DFT results

Formula & Symmetry & Case & Method & Result \\
\hline
Mg$_2$MoO$_5$ & Cmcm, no. 63 & P = 15 GPa & PBEsol & unit-cell parameter a 3.781 angstrom; lattice constant b 9.471 angstrom; lattice parameter c 9.581 angstrom; density 4.347 g/cm3; mean nearest-neighbour (NN) spacing 1.887 angstrom \\
vacancy-ordered double perovskite Rb$_2$SeBr$_6$ & - & +2.4% uniaxial deformation along [111] & HSE06 & unit-cell parameter a 10.80 angstrom; density 3.850 g/cm3; mean nearest-neighbour (NN) spacing 2.836 angstrom; shortest Rb–X distance (X in the first shell) 3.783 angstrom; distance from Rb to its farthest first-shell neighbor 3.878 angstrom; mean lateral strain ε$_{lat}$ -0.497 % \\
ordered W$_{0.625}$Mo$_{0.375}$ & P4/mmm, no. 123 & - & r²SCAN & unit-cell parameter a 3.161 angstrom; lattice parameter c 12.66 angstrom; density 15.85 g/cm3; mean nearest-neighbour (NN) spacing 2.738 angstrom \\
BaAl$_2$ZrO$_6$ & P4/mmm, no. 123 & P = 20 GPa & r²SCAN & unit-cell parameter a 3.648 angstrom; lattice parameter c 7.254 angstrom; density 6.512 g/cm3; mean nearest-neighbour (NN) spacing 1.950 angstrom; shortest Zr–X distance (X in the first shell) 2.399 angstrom; distance from Zr to its farthest first-shell neighbor 2.579 angstrom \\